First-principles data

Calculations on an In atom (neighbours O at 2.07, 2.09, 2.10 and 2.14 Å; H at 1.93 Å; nearest metal Ga at 3.22 Å; 1.93 Å from the defect) at an O vacancy holding one H (charge 0; as H on metal; the missing O was bonded to 2 In and 1 Ga; nearest metals In at 1.8 Å, Ga at 1.9 Å, In at 2.4 Å, Ga at 3.2 Å and Ga at 3.3 Å) in amorphous In-Ga-O with In:Ga = 1:2 with LAK on r2SCAN geometries (remark: a learned potential made the glass; it may ionize in a larger cell; this form is never the stable one in HSE06) yield a s-channel spin population in the atom's projector augmented-wave sphere of 0.034 electrons, a p-projected spin density integrated over the atomic PAW sphere of 0.030 electrons and a d-orbital spin population in the atom's PAW sphere of 0.009 electrons.